Computed values

Formula; Space group; Functional; Result
Y2SiO4(CN2); P-1; r2SCAN+rVV10; V/N 12.0 Å^3/atom
PrPd₂Hg₄Tl₃; I4̄m2, #119; a learned potential, quasi-harmonic to first order, on a structure that the potential relaxed and DFT didn't; "average linear thermal expansion coefficient at room temperature (machine-learning potential) 19.2 ppm/°C; mean Grüneisen constant at room temperature using a machine-learned force field 2.31; constant-volume temperature derivative of pressure at room temperature from a machine-learned force field 4.08 MPa/K; linear thermal expansion coefficient along the a axis at room temperature from a machine-learning potential 20.9 ppm/°C; αb (300 K, MLIP) 20.9 ppm/°C; coefficient of linear thermal expansion parallel to c at room temperature (machine learning force field) 15.9 ppm/°C"
half-Heusler LiMgBi; -; r2SCAN+rVV10; V/N 25.6 Å^3/atom
CsAlO₂; Fd3̄m, #227; r2SCAN; "optical dielectric constant 3.08; frequency of the softest optical mode at the Brillouin-zone center 71 1/cm; highest optical phonon frequency for q → 0 including the nonanalytic term 924 1/cm; mean wavenumber of the polar vibrational modes 99 1/cm"